PBEsol on HSE06 geometries gives interstitial silicon in Si (silicon) (charge -1, spin 1/2, about C2v symmetry, nucleus: Si with 4 Si at 2.36 Å, 5.37 Å from the atom with the most spin, mean of 4 alike) (remark: probably depends on the cell's size; sensitive to the k-mesh) a net spin on the atom (in its Voronoi cell) of 0.003 electrons. r2SCAN on HSE06 geometries predicts that carbon-site oxygen neighboring carbon-site oxygen in 4H-silicon carbide (space group No. 186) (4H polytype, charge +1, spin 1/2, on the hexagonal site of C and the hexagonal site of C, about C1 symmetry, nucleus: Si with 4 C at 1.87 to 1.88 Å, 3.01 Å from the atom with the most spin) (remark: this charge is never the stable one) has a net spin on the atom (in its Voronoi cell) of 0.029 electrons. DD-PBE0 on HSE06 geometries gives silicon-site arsenic neighboring oxygen-site carbon in alpha-quartz silica (charge 0, spin 1/2, about C1 symmetry, nucleus: Si with 4 O at 1.60 to 1.64 Å, 2.81 Å from the atom with the most spin) a net spin on the atom (in its Voronoi cell) of 0.013 electrons. DFT-HSE06 gives hafnium-site tantalum in m-hafnium oxide (charge -1, spin 1, about C1 symmetry, nucleus: Hf with 7 O at 2.06 to 2.25 Å, 3.39 Å from the atom with the most spin) a net spin on the atom (in its Voronoi cell) of 0.015 electrons and a net d spin on the atom (in its PAW sphere) of 0.013 electrons. r2SCAN on HSE06 geometries predicts that oxygen-site nitrogen neighboring hydrogen in an interstitial position in rutile tin dioxide (charge +1, spin 1/2, about Cs symmetry, nucleus: Sn with 5 O at 2.03 to 2.07 Å and 1 N at 2.13 Å, 2.13 Å from the atom with the most spin) (remark: a lower, rearranged state exists) has a net spin on the atom (in its Voronoi cell) of -0.006 electrons. DFT-HSE06 gives silicon-site phosphorus neighboring hydrogen in an interstitial position in zinc-blende Si₀.₅Ge₀.₅ (space group No. 216) (an ordered alloy, charge +1, spin 1/2, about C3v symmetry, nucleus: Si with 4 Ge at 2.36 to 2.40 Å, 2.36 Å from the atom with the most spin, mean of 3 alike) (remark: this charge is never the stable one) a net spin on the atom (in its Voronoi cell) of 0.017 electrons, a net s spin on the atom (in its PAW sphere) of -0.001 electrons, a net p spin on the atom (in its PAW sphere) of -0.002 electrons and a net d spin on the atom (in its PAW sphere) of 0.004 electrons. PBEsol on HSE06 geometries gives silicon-site chromium in β-silicon nitride (charge -2, spin 2, about Cs symmetry, nucleus: Si with 4 N at 1.66 to 1.75 Å, 3.11 Å from the atom with the most spin, mean of 2 alike) a net spin on the atom (in its Voronoi cell) of 0.020 electrons. PBEsol on HSE06 geometries predicts that hafnium-site titanium in ordered Hf₀.₅Zr₀.₅O₂ (space group No. 7) (polar orthorhombic phase, Hf and Zr in alternate (001) planes, charge +1, spin 1/2, about C1 symmetry, nucleus: Hf with 7 O at 2.09 to 2.24 Å, 2.13 Å from the atom with the most spin) (remark: a lower, rearranged state exists) has a net spin on the atom (in its Voronoi cell) of -0.006 electrons. PBEsol on HSE06 geometries gives Zn on Al's site in alpha-Al2O3 (space group R-3c) (charge +1, spin 1, about C3 symmetry, nucleus: Al with 6 O at 1.84 to 1.96 Å, 1.9 Å from the atom with the most spin, mean of 3 alike) a net spin on the atom (in its Voronoi cell) of -0.002 electrons. PBEsol on HSE06 geometries gives silicon-site boron in zircon-type hafnium silicate (charge +1, spin 1, about C2v symmetry, nucleus: Si with 4 O at 1.62 to 1.63 Å, 3.53 Å from the atom with the most spin, mean of 2 alike) (remark: a lower, rearranged state exists; another electronic state than HSE06's) a net spin on the atom (in its Voronoi cell) of 0.000 electrons.